DFT results

r2SCAN gives Tl2HgSnTe4 in I-42m a calculated band gap of 0.46 eV. DD-r2SCANH with spin-orbit coupling gives Cs2CaScBr6 in P-6m2 a calculated band gap of 2.38 eV. HSE06 gives manganese(III) fluoride in #15 a calculated band gap of 2.34 eV. r2SCAN predicts that NaSnSb in #156 has a calculated band gap of 0.15 eV. r2SCAN+rVV10 gives Tl3BrCl2 in #164 a calculated band gap of 2.28 eV. r2SCAN predicts that orthorhombic magnesium metasilicate perovskite has a calculated band gap of 6.88 eV. Experiment gives MgSiO3 (enstatite, Pbca) a band gap of 8.8 eV (300 K, normal-incidence specular reflectance). an optimally tuned hybrid with spin-orbit coupling predicts that Li2BaW2O8 in P321 has a calculated band gap of 8.29 eV. HSE06 predicts that PbHgF4 in #141 has a calculated band gap of 3.90 eV. DD-r2SCANH gives sodium hexafluorophosphate in #148 a calculated band gap of 15.40 eV. an optimally tuned hybrid with spin-orbit coupling predicts that Cs2LaReO6 in Fm-3m has a calculated band gap of 3.27 eV. HSE06 predicts that NaCu3S2 in P-3m1 has a calculated band gap of 2.13 eV. HSE06 gives TlScZrS6 in #12 a calculated band gap of 1.35 eV. HSE06 gives CsAgBr2 in #129 a calculated band gap of 3.00 eV. HSE06+D3 predicts that BiAuSCl2 in #63 (NM calculation) has a calculated band gap of 2.26 eV. HSE06 predicts that KOsF6 in R-3 has a calculated band gap of 3.80 eV. r2SCAN predicts that V3NiH8 in #221 has a calculated band gap of 0.00 eV.